r2SCAN run on tetragonal CaPd9In2 (P4/mmm) finished: colour CIELAB (L*) = 81, colour CIELAB (a*) = 0.00, colour CIELAB (b*) = -1, colour CIELAB (C*) = 1
r2SCAN run on orthorhombic CaAuGa2 (Cmcm) finished: colour CIELAB (L*) = 79, colour CIELAB (a*) = 0.00, colour CIELAB (b*) = -2, colour CIELAB (C*) = 2
r2SCAN+rVV10 run on orthorhombic Er5Sb3 (Pnma) finished: colour CIELAB (L*) = 68, colour CIELAB (a*) = 2, colour CIELAB (b*) = -1, colour CIELAB (C*) = 2
r2SCAN run on monoclinic CuAg8In2 (C2/m) finished: colour CIELAB (L*) = 89, colour CIELAB (a*) = 1, colour CIELAB (b*) = 6, colour CIELAB (C*) = 6
r2SCAN run on hexagonal TiRhAl (P63/mmc) finished: colour CIELAB (L*) = 82, colour CIELAB (a*) = -2, colour CIELAB (b*) = 5, colour CIELAB (C*) = 6
r2SCAN run on tetragonal Hf2CuAu (P4mm) finished: colour CIELAB (L*) = 77, colour CIELAB (a*) = -1, colour CIELAB (b*) = -4, colour CIELAB (C*) = 4
r2SCAN run on tetragonal Ca2Rh4Sn3Ge (P-4m2) finished: colour CIELAB (L*) = 79, colour CIELAB (a*) = 2, colour CIELAB (b*) = 7, colour CIELAB (C*) = 8
r2SCAN run on Ca2Au6Si (Fm-3m) finished: colour CIELAB (L*) = 85, colour CIELAB (a*) = 1, colour CIELAB (b*) = -5, colour CIELAB (C*) = 5
r2SCAN run on CaPdSi (Imm2) finished: colour CIELAB (L*) = 77, colour CIELAB (a*) = -1, colour CIELAB (b*) = 9, colour CIELAB (C*) = 9
r2SCAN run on YRh2Pt3 (Cmmm) finished: colour CIELAB (L*) = 84, colour CIELAB (a*) = 2, colour CIELAB (b*) = 4, colour CIELAB (C*) = 4
r2SCAN run on Ca2Mg3Si4 (C2/m) finished: colour CIELAB (L*) = 73, colour CIELAB (a*) = 0.00, colour CIELAB (b*) = -3, colour CIELAB (C*) = 3
r2SCAN run on rhombohedral Sm2Rh3Ge (R-3m) finished: colour CIELAB (L*) = 80, colour CIELAB (a*) = 1, colour CIELAB (b*) = 2, colour CIELAB (C*) = 2
r2SCAN run on Hf7As2P2 (Imm2) finished: colour CIELAB (L*) = 75, colour CIELAB (a*) = 1, colour CIELAB (b*) = 3, colour CIELAB (C*) = 3
r2SCAN+rVV10 run on rhombohedral AgSn4Se8 (R-3m) finished: colour CIELAB (L*) = 62, colour CIELAB (a*) = -2, colour CIELAB (b*) = -3, colour CIELAB (C*) = 3
r2SCAN run on tetragonal V3B2 (P4/mbm) finished: colour CIELAB (L*) = 77, colour CIELAB (a*) = 2, colour CIELAB (b*) = 1, colour CIELAB (C*) = 2
r2SCAN run on monoclinic ZrTi4Ru (C2/m) finished: colour CIELAB (L*) = 80, colour CIELAB (a*) = -1, colour CIELAB (b*) = 1, colour CIELAB (C*) = 2
r2SCAN run on La6MgAg5 (Immm) finished: colour CIELAB (L*) = 78, colour CIELAB (a*) = -7, colour CIELAB (b*) = 6, colour CIELAB (C*) = 9
r2SCAN run on orthorhombic Cu2AuZn (Pmm2) finished: colour CIELAB (L*) = 88, colour CIELAB (a*) = 5, colour CIELAB (b*) = 19, colour CIELAB (C*) = 20
r2SCAN run on cubic PaPdCu4 (F-43m) finished: colour CIELAB (L*) = 75, colour CIELAB (a*) = -1, colour CIELAB (b*) = -5, colour CIELAB (C*) = 5
r2SCAN run on Ru2Zn3Sn2 (Pnma) finished: colour CIELAB (L*) = 72, colour CIELAB (a*) = -2, colour CIELAB (b*) = 0.00, colour CIELAB (C*) = 2
r2SCAN run on orthorhombic La4AgGeO (Cmcm) finished: colour CIELAB (L*) = 73, colour CIELAB (a*) = 4, colour CIELAB (b*) = 1, colour CIELAB (C*) = 4
r2SCAN run on cubic NbMnFe4 (F-43m) finished: colour CIELAB (L*) = 82, colour CIELAB (a*) = 1, colour CIELAB (b*) = 7, colour CIELAB (C*) = 8
r2SCAN run on Sc2TiPt9 (P4/mmm) finished: colour CIELAB (L*) = 82, colour CIELAB (a*) = -2, colour CIELAB (b*) = -1, colour CIELAB (C*) = 2
r2SCAN run on monoclinic Ta2RhPd6 (C2/m) finished: colour CIELAB (L*) = 79, colour CIELAB (a*) = 1, colour CIELAB (b*) = 0.00, colour CIELAB (C*) = 1
r2SCAN run on tetragonal ordered Hf0.5Ti0.5Mn (P4/mmm) finished: colour CIELAB (L*) = 69, colour CIELAB (a*) = 2, colour CIELAB (b*) = 0.00, colour CIELAB (C*) = 2
r2SCAN run on tetragonal CrMn2Ru (P4/mmm) finished: colour CIELAB (L*) = 75, colour CIELAB (a*) = 0.00, colour CIELAB (b*) = -3, colour CIELAB (C*) = 3
r2SCAN run on tetragonal TiPd4Zn2Sn (P4/mmm) finished: colour CIELAB (L*) = 80, colour CIELAB (a*) = 1, colour CIELAB (b*) = 7, colour CIELAB (C*) = 7
r2SCAN run on NbTcSi (P-62m) finished: colour CIELAB (L*) = 80, colour CIELAB (a*) = 2, colour CIELAB (b*) = 0.00, colour CIELAB (C*) = 2
r2SCAN run on WRh5 (Amm2) finished: colour CIELAB (L*) = 87, colour CIELAB (a*) = -1, colour CIELAB (b*) = 2, colour CIELAB (C*) = 2
r2SCAN run on cubic FeNiAl2 (Fm-3m) finished: colour CIELAB (L*) = 78, colour CIELAB (a*) = 3, colour CIELAB (b*) = 9, colour CIELAB (C*) = 10
r2SCAN run on hexagonal EuIn2 (P63/mmc) finished: colour CIELAB (L*) = 84, colour CIELAB (a*) = -1, colour CIELAB (b*) = 6, colour CIELAB (C*) = 6
r2SCAN run on Ba2PdCu3Sb4 (P-4m2) finished: colour CIELAB (L*) = 67, colour CIELAB (a*) = 2, colour CIELAB (b*) = -7, colour CIELAB (C*) = 8